First-principles data

We ran HSE06 on rhombohedral Ag3AsBr6 in R-3 and found that its calculated band gap is 2.64 eV.